Calculated properties

crystal; case; method; remark; common logarithm of the net per-site reaction rate in s⁻¹ at 150 °C, competition from other reactions ignored; common logarithm of the net per-site reaction rate in s⁻¹ at 250 °C, competition from other reactions ignored; common logarithm of the net per-site reaction rate in s⁻¹ at 350 °C, competition from other reactions ignored
a-SiO2 slab with 4.1 surface OH per nm²; "reaction O-H* + Ru(acac)2(CO)2 → O-Ru(acac)(CO)2* + Hacac (Ru(acac)2(CO)2 = bis(acetylacetonato)dicarbonylruthenium) at a full inhibitor layer of bis(dimethylamino)dimethylsilane (bound by SiMe2(NMe2)2 + H* → SiC4H12N* + C2H7N; 2.1 per nm²), at a gas pressure of 10 Pa, in a 1.45 nm² simulation cell"; transition-state theory on r2SCAN+rVV10; "not checked against measurements; a structure isn't fully relaxed; from a constrained structure, not a true saddle; one patch of a glass that a learned potential made; the slab has a lower form; the top may be a constrained point on the way into the layer; with estimated vibrations"; -23.5; -19.8; -17.2